Simulation summary

Formula & System & Theory & Remark & Result \\
\hline
a-Ga-Zn-O (cation ratio Ga:Zn = 5:1) & O atom (bonded to 3 Ga; 2.68 Å from the defect) at interstitial H (charge -1; as H on metal; nearest metals Zn at 1.7 Å, Ga at 1.7 Å, Zn at 2.8 Å, Ga at 3.1 Å and Ga at 3.1 Å) & HSE06 on r²SCAN geometries & such values missed their lab check; a learned potential made the glass; usually not the lowest form at this charge & quadrupole coupling C_Q of ¹⁷O 5.03 MHz \\
hexagonal lanthanum sesquioxide & (N_O–Si_La) defect complex, charge +2, at a 4-fold site of O, C1 symmetry, local vibrational mode: the 4th highest of 5 & r2SCAN meta-GGA & - & share of the mode's kinetic energy (on the defect's Si) 0.35; share of the mode's kinetic energy (on an O 1.66 Å from the defect's Si) 0.33; share of the mode's kinetic energy (on an O 1.68 Å from the defect's Si) 0.14; share of the mode's kinetic energy (on an O 1.65 Å from the defect's Si) 0.13; share of the mode's kinetic energy (on the defect's N) 0.03; angle of the motion from the c axis (for the defect's Si) 46 degrees \\